Simulation summary

Calculations on an O atom (bonded to 1 In and 3 Zn at 1.94 to 2.17 Å) in amorphous InZnO_x (In/Zn = 1/1) (quenched structure 4, no defects) with HSE06 on r²SCAN geometries (remark: such values missed their lab check; a learned potential made the glass) yield a nuclear quadrupole coupling constant C_Q of ¹⁷O of 3.78 MHz.
With LAK on r²SCAN geometries, we obtain for an O atom (bonded to 1 In, 1 Ga and 1 Zn; 3.13 Å from the defect) at an O vacancy (charge +2; the missing O was bonded to 2 Ga and 1 Zn; nearest metals Ga at 2.1 Å, Ga at 2.7 Å, Zn at 2.7 Å, Ga at 3.4 Å and Zn at 3.9 Å) in a-InGaZnO4 (cooling rate 270 K/ps) (remark: such values missed their lab check; a learned potential made the glass) a nuclear quadrupole coupling constant C_Q of ¹⁷O of 4.21 MHz.
With HSE06 on r²SCAN geometries, we obtain for an O atom (bonded to 3 Ga at 1.86 to 1.96 Å) in a-Ga2O3 (quenched structure 4, no defects) (remark: such values missed their lab check; a learned potential made the glass) a nuclear quadrupole coupling constant C_Q of ¹⁷O of 5.84 MHz.
With LAK on r²SCAN geometries, we obtain for an O atom (bonded to 3 In and 1 Zn; 3.40 Å from the defect) at interstitial H (charge -1; as a hydroxyl; nearest metals Zn at 2.4 Å, Zn at 2.5 Å, Zn at 2.5 Å, Ga at 2.7 Å and In at 2.8 Å) in a-InGaZnO (In:Ga:Zn = 5:1:6) (remark: such values missed their lab check; a learned potential made the glass; it may ionize in a larger cell; metals trap two of the electrons, and in HSE06 such forms are almost never as stable as charge +1; includes a lasting rearrangement of the glass) a nuclear quadrupole coupling constant C_Q of ¹⁷O of 2.66 MHz.